formula & method & remark & energy change on adsorbing a free atom at the step's foot (negative if bound) [eV] \\
\hline
isolated Mg adatom at the B-type step (triangular microfacet) on Au(111) & r²SCAN+rVV10 & this method missed its lab check on metal adatoms & -3.070 \\